First-principles data

According to HSE06, Cu on Al's site in Al4Sb3As (P-43m) (an ordered alloy) has a shortest Cu–As separation, defect charge 0 of 2.38 Å, a copper displacement from the lattice site in the 0 charge state of 0.16 Å, a shortest Cu–As separation, defect charge -1 of 2.41 Å, a copper displacement from the lattice site in the -1 charge state of 0.10 Å, a shortest Cu–As separation, defect charge -2 of 2.41 Å and a copper displacement from the lattice site in the -2 charge state of 0.06 Å.